The (101̄0) surface plane of Hf₃PtAl₃Ge₂ (No. 189) (17.6 Å thick film) was studied in DFT (r2SCAN), where its electron work function equals 3.7 eV.
Within DFT-PBEsol, the (0001) surface plane of Ti₂W₃ (No. 166) (4.6 Å thick film) is found to have a surface energy σ of 2.7 J m⁻².
Within DFT (r2SCAN), InGaS₂ (No. 11) is found to have an average volume per atom of 28 Å3/atom.
Within SevenNet-0 (machine-learned potential), Nb₄Pd₅Pt (No. 38) is found to have a formation energy per atom of -0.3 eV/atom.
Within PET-OMAD-S (machine-learned potential), a neutral Al monovacancy (4-fold site) in Ba₂Au₂Al₆Si₃ (No. 107) (26-atom simulation cell, with respect to the elemental phases) is found to have an E_f of 0.6 eV.
A neutral Nb monovacancy (site 1 of 2) in Sr₄Nb₃O₁₀ (No. 139) (34-atom simulation cell, with respect to the elemental phases) was studied in DFT (r2SCAN), where its E_f equals 2.3 eV.
Within hybrid DFT (HSE06), L10 VRh (remark: doubtful: it includes the strain energy of another functional's geometry) is found to have a formation energy per atom of -0.5 eV/atom.
TiRh₂Si (No. 139) was studied in MACE-MPA-0 (machine-learned potential), where its C44 equals 60.63 GPa and its Poisson's ratio νH in the Hill approximation equals 0.363.
Li substituting for Sn in 2H-tin disulfide (1 out of 9) was studied in TPSSh (remark: doubtful: the moment doesn't fit the electron count, so bands are partly filled on this k-mesh), where its calculated maximum gap around the Fermi energy equals 1.260 eV, its calculated E_LUMO − E_HOMO equals 0.000 eV, its M_tot per cell equals 0.750 Bohr magnetons and its largest atomic spin magnetic moment equals 0.041 Bohr magnetons. In experiments on undoped SnS2 (hexagonal, P-3m1), the band gap is 2.22 eV (300 K).
Within DFT (LDA), the (100) surface of IrCo7Ni2 (C2/m) (6.2 Å film) (remark: doubtful: it includes the strain energy of another functional's geometry) is found to have a surface energy σ of 3.6 J m⁻².
A neutral Ga antisite on the Zn site in Mg₆ZnGa (No. 12) (32-atom simulation cell, with respect to the elemental phases) was studied in hybrid DFT (HSE06) (remark: doubtful: it includes the strain energy of another functional's geometry), where its E_f equals -0.1 eV.
Within DFT (r2SCAN), As substituting for N (next to 1 Ge and 3 Sc) in Sc₆ZnGeN₈ (No. 111) (1 out of 16) is found to have a calculated maximum gap around the Fermi energy of 1.858 eV and a calculated E_LUMO − E_HOMO of 1.858 eV.
Within DFT (LDA), Cu₆Zn₆In (No. 12) is found to have a density of states within about 0.4 eV of the Fermi energy of 0.214 states/eV per atom.
Within hybrid DFT (HSE06), the (100) surface of AcZn2VN4 (I-42m) (8.0 Å film) is found to have an ionisation energy of 5.6 eV.
The (001) surface plane of BaCa₂Sn (No. 63) (4.5 Å thick film) was studied in rev-vdW-DF2, where its calculated band gap equals 0.0 eV.
Sc₂Zr₃Zn₂ (No. 160) was studied in BEEF-vdW (remark: doubtful: the average over energy may be far from the value at the Fermi level itself, and can even change the other way), where its density of states within about 0.2 eV of the Fermi energy equals 0.633 states/eV per atom.
Within MS2, Ga substituting for Zn (site 1 of 2) in MgZnO₂ (No. 51) (1 out of 8) (remark: doubtful: it includes the strain energy of another functional's geometry) is found to have an energy of substitution of 1.2 eV.
Within DFT-PBEsol, the (110) surface of Co2Pt3Cu (P4/mmm) (7.6 Å film) is found to have a magnetic moment of 0.8 μ_B/atom.
The (112̄0) surface plane of Co₂PdNi (No. 187) (6.4 Å thick film) was studied in DFT (r2SCAN), where its surface energy σ equals 2.0 J m⁻².
Within DFT (LDA), Ti₂InN MAX phase is found to have a density of states within about 0.4 eV of the Fermi energy of 0.536 states/eV per atom.
Within DFT (LDA), the (101̄0) surface plane of PtAg (No. 164) (9.6 Å thick film) (remark: doubtful: the cells may differ in a second way, such as a distortion that only some of them made, so their differences needn't come from the stated change) is found to have an electron work function of 5.4 eV.
Within DFT-PBEsol, the (001) surface of CrIrCo2 (Cmcm) (8.0 Å film) (remark: doubtful) is found to have an electron work function of 5.3 eV.
Ga substituting for Ge in FeB-type zirconium monogermanide (1 out of 16) was studied in DFT (r2SCAN), where its a-axis length equals 7.118 Å, its lattice constant b equals 3.908 Å, its c lattice constant equals 5.411 Å, its ⟨dNN⟩ (dopant site, 9-fold coordination) equals 2.795 Å and its volume change per atom equals 0.069 %.
Mg₃Pd₂Au₄Zn₃ (No. 44) was studied in optB88-vdW, where its density of states within about 0.4 eV of the Fermi energy equals 0.288 states/eV per atom.
CdMg₂ZnTe₄ (No. 25) was studied in optB88-vdW, where its direction-averaged hole mass mh (harmonic mean) equals 0.337 m₀.
Hg substituting for Ag in Ag₂IrF₆ (No. 162) (1 out of 6) was studied in DFT-PBEsol (remark: doubtful: it relaxed to a cell whose proportions differ from the given one's by over 8%), where its density of states within about 0.4 eV of the Fermi energy equals 0.622 states/eV per atom, its spin polarization near the Fermi level equals -32.18 %, its M_tot per cell equals 1.997 Bohr magnetons and its largest atomic spin magnetic moment equals 0.368 Bohr magnetons.
Within HISS, the (100) surface plane of NpPd₂Ge₂ (No. 139) (4.1 Å thick film) is found to have a magnetic moment of 0.8 μ_B/atom.
PdPbF₆ (No. 166) was studied in DFT-PBEsol, where its average volume per atom equals 13 Å3/atom.
N substituting for O (site 1 of 3) in LaIrO5 (C2/c) (5% N) was studied in DFT (r2SCAN), where its a-axis length equals 9.241 Å, its lattice constant b equals 6.656 Å, its c lattice constant equals 7.584 Å, its ⟨dNN⟩ (dopant site, 2-fold coordination) equals 1.785 Å and its volume change per atom equals 0.111 %.
Within DFT (r2SCAN), the (010) surface plane of Ru₃CuAl₈ (No. 71) (4.2 Å thick film) is found to have a density of states within about 0.2 eV of the Fermi energy of 0.379 states/eV per atom.
A neutral Ti antisite on the Pt site (site 1 of 2) in HfTiPt₂Se₈ (No. 5) (periodic cell with 36 atoms) was studied in r²SCAN+D3(BJ), where its average outward movement of the atoms coordinating the defect site equals 0.032 Å and its maximum host-atom displacement equals 0.274 Å.
A neutral Te monovacancy (3-fold site) in Ga₅As₃Te₃ (No. 25) (66-atom simulation cell, with respect to the elemental phases) was studied in DFT (r2SCAN), where its E_f equals 2.5 eV.